Simulation summary

At the vdW-DF2 level, neutral antisite Cl on the N sublattice (Cl_N) in triclinic VNCl4 (P-1, triclinic) (36-atom supercell) shows a net spin magnetisation per cell of 2 μ_B and a maximum site-projected spin moment of 1.778 μ_B. At the TM level, Ce substituting for V in Sr3V2O8 (R-3m) (1 in 4) (remark: doubtful: the moment doesn't fit the electron count, so bands are partly filled on this k-mesh) shows a net spin magnetisation per cell of 0.875 μ_B and a maximum site-projected spin moment of 0.199 μ_B. At the N12 level, Bi substituting for Se (site 1 of 3) in Ag3PSe4 (Pmn21) (1 in 16) (remark: doubtful) shows a net spin magnetisation per cell of 0.486 μ_B and a maximum site-projected spin moment of 0.110 μ_B. At the WC level, Ta substituting for Zr (site 2 of 2) in HfZr3O8 (I-42m) (1 in 12) shows a net spin magnetisation per cell of 0.908 μ_B and a maximum site-projected spin moment of 0.619 μ_B. At the r2SCAN+D3(BJ) level, an Al dopant on a C site (AlC) in hexagonal Ba3RhC3N3 (P63/m, hexagonal) (1 out of 12) (remark: doubtful) shows a net spin magnetisation per cell of 1 μ_B. According to GGA-PBEsol, a neutral Ir monovacancy (VIr) in cubic TiMnIrGe (F-43m, cubic) (32-atom supercell) (remark: doubtful: the moment doesn't fit the electron count, so bands are partly filled on this k-mesh) has a net spin magnetisation per cell of 2.778 μ_B and a maximum site-projected spin moment of 2.404 μ_B. At the r2SCAN+rVV10 level, a Mn dopant on a Ti site (MnTi) in C11b Ti2Pd (1 out of 18) (remark: doubtful) shows a net spin magnetisation per cell of 2.327 μ_B. According to r2SCAN meta-GGA, neutral antisite Pb on the In sublattice (PbIn) in a sheet of In2PbF4 (28-atom supercell) (remark: doubtful) has a net spin magnetisation per cell of 0.333 μ_B and a maximum site-projected spin moment of 0.040 μ_B. At the r2SCAN+rVV10 level, a Co dopant on a Ru site (CoRu) in cubic RuPdGa2 (Fm-3m, cubic) (1 out of 8) (remark: doubtful) shows a net spin magnetisation per cell of 1.304 μ_B. At the TM level, a neutral I monovacancy (VI) (site 1 of 2) in monoclinic CsAuI4O12 (C2, monoclinic) (36-atom supercell) shows a net spin magnetisation per cell of 1 μ_B and a maximum site-projected spin moment of 0.500 μ_B. According to HLE16, Pd substituting for Ga in zinc-blende GaP (F-43m) (1 in 27) (remark: doubtful: the moment doesn't fit the electron count, so bands are partly filled on this k-mesh) has a net spin magnetisation per cell of 1.247 μ_B and a maximum site-projected spin moment of 0.326 μ_B. According to r2SCAN meta-GGA, a Bi dopant on a Fe site (BiFe) in tetragonal FeGa3 (iron trigallide) (P42/mnm, tetragonal) (1 out of 8) (remark: doubtful: the moment doesn't fit the electron count, so bands are partly filled on this k-mesh) has a net spin magnetisation per cell of 6.587 μ_B and a maximum site-projected spin moment of 1.616 μ_B. According to BLYP+U, neutral Cu at an interstitial site (Cu_i) in rhombohedral RuAgBi2O6 (R3, rhombohedral) (30-atom supercell) (remark: doubtful: the moment doesn't fit the electron count, so bands are partly filled on this k-mesh) has a net spin magnetisation per cell of 5.402 μ_B and a maximum site-projected spin moment of 1.674 μ_B. According to BLYP+D3(BJ), S substituting for F in Ag2H2OFI (P21) (1 in 4) has a net spin magnetisation per cell of 1 μ_B and a maximum site-projected spin moment of 0.447 μ_B. At the DFT-LDA level, a neutral Sn self-interstitial (Sn_i) in trigonal Sn3Pt2S10 (P-3m1, trigonal) (45-atom supercell) (remark: doubtful) shows a net spin magnetisation per cell of 0.002 μ_B. According to HSE06 hybrid DFT, a N dopant on a C site (NC) in rhombohedral Fe3C (iron carbide) (R-3c, rhombohedral) (1 out of 8) has a net spin magnetisation per cell of 60.26 μ_B and a maximum site-projected spin moment of 2.736 μ_B. At the DFT-LDA level, a Sb dopant on a W site (SbW) in scheelite calcium tungstate (12.5% Sb doping) shows a net spin magnetisation per cell of 0.970 μ_B and a maximum site-projected spin moment of 0.086 μ_B. According to GGA-PBEsol, Ta substituting for La in rhombohedral LaAlO3 (R-3c) (1 in 8) has a net spin magnetisation per cell of 2 μ_B. At the BLYP level, a Si dopant on an Al site (SiAl) (site 1 of 4) in orthorhombic Al7P6As (Imm2, orthorhombic) (1 out of 14) (remark: doubtful) shows a net spin magnetisation per cell of 0.252 μ_B and a maximum site-projected spin moment of 0.027 μ_B. According to r2SCAN meta-GGA, a Na dopant on a Ca site (NaCa) in tetragonal CsCaHF2 (P4/mmm, tetragonal) (1 out of 6) has a net spin magnetisation per cell of 1 μ_B and a maximum site-projected spin moment of 0.252 μ_B. According to LDA+U, a Ta dopant on a Cr site (TaCr) (site 3 of 3) in trigonal Ba5Cr5O14 (P-3m1, trigonal) (1 out of 5) (remark: not the ground state) has a net spin magnetisation per cell of 11 μ_B and a maximum site-projected spin moment of 2.886 μ_B. According to GGA-PBEsol, a neutral Cs monovacancy (VCs) in tetragonal CsKS (P4/nmm, tetragonal) (24-atom supercell) (remark: doubtful: the moment doesn't fit the electron count, so bands are partly filled on this k-mesh) has a net spin magnetisation per cell of 0.795 μ_B and a maximum site-projected spin moment of 0.109 μ_B. At the DFT-LDA level, a neutral Ga vacancy (site 3 of 3) in Ga5AlN5As (P3) (36-atom cell) (remark: doubtful: the moment doesn't fit the electron count, so bands are partly filled on this k-mesh) shows a net spin magnetisation per cell of 2.779 μ_B and a maximum site-projected spin moment of 0.329 μ_B. At the GGA-PBEsol level, an As dopant on a Li site (AsLi) in hexagonal LiNbO2 (lithium niobite) (P63/mmc, hexagonal) (1 out of 8) shows a net spin magnetisation per cell of 2 μ_B and a maximum site-projected spin moment of 0.711 μ_B.